Task: estimate the PET-OMat-S (machine-learned potential) result for Cd$_4$CuAg in C2/m, No. 12.
Answer: volume per atom 19 Å3/atom